DFT results

D019 MoRh3 (No. 194), single-crystalline, specularity parameter p = 0, average over crystal orientations
functional: r2SCAN + a Boltzmann size-effect model
remark: not checked against measurements; its bulk resistivity comes from a calculation that missed its lab check
electrical resistivity at T = 295 K for a square cross-section interconnect line with 5 nm width: 39.7 uOhm cm
electrical resistivity at T = 295 K for a square cross-section interconnect line with 10 nm width: 29.7 uOhm cm
electrical resistivity at T = 295 K for a square cross-section interconnect line with 20 nm width: 24.6 uOhm cm
electrical resistivity at T = 295 K for a square cross-section interconnect line with 50 nm width: 21.6 uOhm cm

α-MoSi2 (I4/mmm), (101) top surface, current along [010], single crystal with fully diffuse surfaces
functional: r2SCAN + a Boltzmann size-effect model
remark: not checked against measurements; its bulk resistivity comes from a calculation that missed its lab check
electrical resistivity at T = 295 K for a square cross-section interconnect line with 5 nm width: 107 uOhm cm
electrical resistivity at T = 295 K for a square cross-section interconnect line with 10 nm width: 65.7 uOhm cm
electrical resistivity at T = 295 K for a square cross-section interconnect line with 20 nm width: 43.1 uOhm cm

tetragonal HfNi2Si2 (No. 139), single-crystalline, (110) top surface, I ∥ [1-10], specularity parameter p = 0 at all surfaces
functional: r2SCAN + a Boltzmann size-effect model
remark: not checked against measurements; its bulk resistivity comes from a calculation that missed its lab check
electrical resistivity at T = 295 K for a square cross-section interconnect line with 5 nm width: 34.7 uOhm cm
electrical resistivity at T = 295 K for a square cross-section interconnect line with 10 nm width: 25.7 uOhm cm
electrical resistivity at T = 295 K for a square cross-section interconnect line with 20 nm width: 20.6 uOhm cm

rutile IrO2, single-crystalline, (001) top surface, I ∥ [100], specularity parameter p = 0 at all surfaces
functional: r2SCAN + a Boltzmann size-effect model
remark: not checked against measurements; its bulk resistivity comes from a calculation that missed its lab check
electrical resistivity at T = 295 K for a square cross-section interconnect line with 5 nm width: 25.9 uOhm cm
electrical resistivity at T = 295 K for a square cross-section interconnect line with 10 nm width: 16.8 uOhm cm
electrical resistivity at T = 295 K for a square cross-section interconnect line with 20 nm width: 11.9 uOhm cm

purple gold (AuAl2), single-crystalline, (001) top surface, I ∥ [110], specularity parameter p = 0 at all surfaces
functional: r2SCAN + a Boltzmann size-effect model
remark: not checked against measurements; its bulk resistivity comes from a calculation that missed its lab check
electrical resistivity at T = 295 K for a square cross-section interconnect line with 5 nm width: 28.2 uOhm cm
electrical resistivity at T = 295 K for a square cross-section interconnect line with 10 nm width: 16.8 uOhm cm
electrical resistivity at T = 295 K for a square cross-section interconnect line with 20 nm width: 11.1 uOhm cm

SrPd5 (P6/mmm), (10-11) top surface, current in that plane and perpendicular to [-12-10], single crystal with fully diffuse surfaces
functional: r2SCAN + a Boltzmann size-effect model
remark: not checked against measurements; its bulk resistivity comes from a calculation that missed its lab check
electrical resistivity at T = 295 K for a square cross-section interconnect line with 5 nm width: 44.0 uOhm cm
electrical resistivity at T = 295 K for a square cross-section interconnect line with 10 nm width: 31.7 uOhm cm
electrical resistivity at T = 295 K for a square cross-section interconnect line with 20 nm width: 25.6 uOhm cm

C15 Al2Ca (Fd-3m), (111) top surface, current along [10-1], single crystal with fully diffuse surfaces
functional: r2SCAN + a Boltzmann size-effect model
remark: not checked against measurements; its bulk resistivity comes from a calculation that missed its lab check
electrical resistivity at T = 295 K for a square cross-section interconnect line with 5 nm width: 25.6 uOhm cm
electrical resistivity at T = 295 K for a square cross-section interconnect line with 10 nm width: 18.4 uOhm cm
electrical resistivity at T = 295 K for a square cross-section interconnect line with 20 nm width: 14.3 uOhm cm

CsCl-type RhZn, single-crystalline, (111) top surface, I ∥ [10-1], specularity parameter p = 0 at all surfaces
functional: r2SCAN + a Boltzmann size-effect model
remark: not checked against measurements; its bulk resistivity comes from a calculation that missed its lab check
electrical resistivity at T = 295 K for a square cross-section interconnect line with 5 nm width: 19.2 uOhm cm
electrical resistivity at T = 295 K for a square cross-section interconnect line with 10 nm width: 11.8 uOhm cm
electrical resistivity at T = 295 K for a square cross-section interconnect line with 20 nm width: 8.03 uOhm cm

HfCo2Si2 (I4/mmm), averaged over orientations, single crystal with fully diffuse surfaces
functional: PBEsol + a Boltzmann size-effect model
remark: not checked against measurements; its bulk resistivity comes from a calculation that missed its lab check
electrical resistivity at T = 295 K for a square cross-section interconnect line with 5 nm width: 42.5 uOhm cm
electrical resistivity at T = 295 K for a square cross-section interconnect line with 10 nm width: 28.6 uOhm cm
electrical resistivity at T = 295 K for a square cross-section interconnect line with 20 nm width: 21.4 uOhm cm
electrical resistivity at T = 295 K for a square cross-section interconnect line with 50 nm width: 17.2 uOhm cm

CsCl-type RhAl, single-crystalline, (110) top surface, I ∥ [001], specularity parameter p = 0 at all surfaces
functional: r2SCAN + a Boltzmann size-effect model
remark: not checked against measurements; its bulk resistivity comes from a calculation that missed its lab check
electrical resistivity at T = 295 K for a square cross-section interconnect line with 5 nm width: 53.8 uOhm cm
electrical resistivity at T = 295 K for a square cross-section interconnect line with 10 nm width: 29.4 uOhm cm
electrical resistivity at T = 295 K for a square cross-section interconnect line with 20 nm width: 17.0 uOhm cm

orthorhombic RhSi (No. 62), single-crystalline, specularity parameter p = 0, average over crystal orientations
functional: r2SCAN with spin–orbit coupling + a Boltzmann size-effect model
remark: not checked against measurements; its bulk resistivity comes from a calculation that missed its lab check
electrical resistivity at T = 295 K for a square cross-section interconnect line with 5 nm width: 247 uOhm cm
electrical resistivity at T = 295 K for a square cross-section interconnect line with 10 nm width: 180 uOhm cm
electrical resistivity at T = 295 K for a square cross-section interconnect line with 20 nm width: 147 uOhm cm
electrical resistivity at T = 295 K for a square cross-section interconnect line with 50 nm width: 128 uOhm cm

fcc Li, single-crystalline, specularity parameter p = 0, average over crystal orientations
functional: r2SCAN + a Boltzmann size-effect model
remark: not checked against measurements
electrical resistivity at T = 295 K for a square cross-section interconnect line with 5 nm width: 28.4 uOhm cm
electrical resistivity at T = 295 K for a square cross-section interconnect line with 10 nm width: 18.5 uOhm cm
electrical resistivity at T = 295 K for a square cross-section interconnect line with 20 nm width: 13.4 uOhm cm
electrical resistivity at T = 295 K for a square cross-section interconnect line with 50 nm width: 10.5 uOhm cm

L21 Cu2ZrAl, single-crystalline, specularity parameter p = 0, average over crystal orientations
functional: PBEsol + a Boltzmann size-effect model
remark: not checked against measurements; its bulk resistivity comes from a calculation that missed its lab check
electrical resistivity at T = 295 K for a square cross-section interconnect line with 5 nm width: 41.3 uOhm cm
electrical resistivity at T = 295 K for a square cross-section interconnect line with 10 nm width: 28.8 uOhm cm
electrical resistivity at T = 295 K for a square cross-section interconnect line with 20 nm width: 22.8 uOhm cm
electrical resistivity at T = 295 K for a square cross-section interconnect line with 50 nm width: 19.4 uOhm cm

orthorhombic Ni3Sb, top-surface normal (001), J in the surface plane, J ⊥ [100], single crystal, p = 0, b > a setting
functional: r2SCAN + a Boltzmann size-effect model
remark: not checked against measurements; its bulk resistivity comes from a calculation that missed its lab check
electrical resistivity at T = 295 K for a square cross-section interconnect line with 5 nm width: 42.0 uOhm cm
electrical resistivity at T = 295 K for a square cross-section interconnect line with 10 nm width: 28.3 uOhm cm
electrical resistivity at T = 295 K for a square cross-section interconnect line with 20 nm width: 21.4 uOhm cm

LaPd2Si2 (I4/mmm), (101) top surface, current in that plane and perpendicular to [010], single crystal with fully diffuse surfaces
functional: r2SCAN + a Boltzmann size-effect model
remark: not checked against measurements; its bulk resistivity comes from a calculation that missed its lab check
electrical resistivity at T = 295 K for a square cross-section interconnect line with 5 nm width: 28.1 uOhm cm
electrical resistivity at T = 295 K for a square cross-section interconnect line with 10 nm width: 20.4 uOhm cm
electrical resistivity at T = 295 K for a square cross-section interconnect line with 20 nm width: 16.5 uOhm cm

B2 ScAg, single-crystalline, specularity parameter p = 0, average over crystal orientations
functional: RPBE + a Boltzmann size-effect model
remark: not checked against measurements; its bulk resistivity comes from a calculation that missed its lab check
electrical resistivity at T = 295 K for a square cross-section interconnect line with 5 nm width: 40.4 uOhm cm
electrical resistivity at T = 295 K for a square cross-section interconnect line with 10 nm width: 28.8 uOhm cm
electrical resistivity at T = 295 K for a square cross-section interconnect line with 20 nm width: 23.3 uOhm cm
electrical resistivity at T = 295 K for a square cross-section interconnect line with 50 nm width: 20.2 uOhm cm

D022 NbPd3, single-crystalline, specularity parameter p = 0, average over crystal orientations
functional: RPBE + a Boltzmann size-effect model
remark: not checked against measurements; its bulk resistivity comes from a calculation that missed its lab check
electrical resistivity at T = 295 K for a square cross-section interconnect line with 5 nm width: 46.5 uOhm cm
electrical resistivity at T = 295 K for a square cross-section interconnect line with 10 nm width: 31.1 uOhm cm
electrical resistivity at T = 295 K for a square cross-section interconnect line with 20 nm width: 23.2 uOhm cm
electrical resistivity at T = 295 K for a square cross-section interconnect line with 50 nm width: 18.5 uOhm cm

tetragonal CaNi2Ge2 (No. 139), single-crystalline, (101) top surface, I ∥ [010], specularity parameter p = 0 at all surfaces
functional: r2SCAN + a Boltzmann size-effect model
remark: not checked against measurements; its bulk resistivity comes from a calculation that missed its lab check
electrical resistivity at T = 295 K for a square cross-section interconnect line with 5 nm width: 37.1 uOhm cm
electrical resistivity at T = 295 K for a square cross-section interconnect line with 10 nm width: 28.2 uOhm cm
electrical resistivity at T = 295 K for a square cross-section interconnect line with 20 nm width: 23.7 uOhm cm

L10 PtZn (P4/mmm), (001) top surface, current in that plane and perpendicular to [100], single crystal with fully diffuse surfaces
functional: r2SCAN + a Boltzmann size-effect model
remark: not checked against measurements; its bulk resistivity comes from a calculation that missed its lab check
electrical resistivity at T = 295 K for a square cross-section interconnect line with 5 nm width: 35.5 uOhm cm
electrical resistivity at T = 295 K for a square cross-section interconnect line with 10 nm width: 20.0 uOhm cm
electrical resistivity at T = 295 K for a square cross-section interconnect line with 20 nm width: 11.9 uOhm cm

Ni2Si (Pnma), (110) top surface, current in that plane and perpendicular to [1-10], single crystal with fully diffuse surfaces
functional: r2SCAN + a Boltzmann size-effect model
remark: not checked against measurements; its bulk resistivity comes from a calculation that missed its lab check
electrical resistivity at T = 295 K for a square cross-section interconnect line with 5 nm width: 44.4 uOhm cm
electrical resistivity at T = 295 K for a square cross-section interconnect line with 10 nm width: 32.1 uOhm cm
electrical resistivity at T = 295 K for a square cross-section interconnect line with 20 nm width: 25.9 uOhm cm

cubic TiRe (No. 221), (110) surface orientation, in-plane transport direction orthogonal to [001], no grain boundaries, purely diffuse surface scattering
functional: r2SCAN + a Boltzmann size-effect model
remark: not checked against measurements; its bulk resistivity comes from a calculation that missed its lab check
electrical resistivity at T = 295 K for a square cross-section interconnect line with 5 nm width: 19.2 uOhm cm
electrical resistivity at T = 295 K for a square cross-section interconnect line with 10 nm width: 12.8 uOhm cm
electrical resistivity at T = 295 K for a square cross-section interconnect line with 20 nm width: 9.58 uOhm cm

hcp Ca, single-crystalline, (10-10) top surface, I ∥ [-12-10], specularity parameter p = 0 at all surfaces
functional: r2SCAN + a Boltzmann size-effect model
remark: not checked against measurements
electrical resistivity at T = 295 K for a square cross-section interconnect line with 5 nm width: 44.3 uOhm cm
electrical resistivity at T = 295 K for a square cross-section interconnect line with 10 nm width: 26.7 uOhm cm
electrical resistivity at T = 295 K for a square cross-section interconnect line with 20 nm width: 17.7 uOhm cm

hexagonal MgAu2Ga (No. 194), single-crystalline, specularity parameter p = 0, average over crystal orientations
functional: PBEsol + a Boltzmann size-effect model
remark: not checked against measurements; its bulk resistivity comes from a calculation that missed its lab check
electrical resistivity at T = 295 K for a square cross-section interconnect line with 5 nm width: 44.1 uOhm cm
electrical resistivity at T = 295 K for a square cross-section interconnect line with 10 nm width: 27.3 uOhm cm
electrical resistivity at T = 295 K for a square cross-section interconnect line with 20 nm width: 18.7 uOhm cm
electrical resistivity at T = 295 K for a square cross-section interconnect line with 50 nm width: 13.6 uOhm cm

hexagonal RhB, (10-10) surface orientation, in-plane transport direction orthogonal to [-12-10], no grain boundaries, purely diffuse surface scattering
functional: r2SCAN + a Boltzmann size-effect model
remark: not checked against measurements; its bulk resistivity comes from a calculation that missed its lab check
electrical resistivity at T = 295 K for a square cross-section interconnect line with 5 nm width: 23.9 uOhm cm
electrical resistivity at T = 295 K for a square cross-section interconnect line with 10 nm width: 15.1 uOhm cm
electrical resistivity at T = 295 K for a square cross-section interconnect line with 20 nm width: 10.4 uOhm cm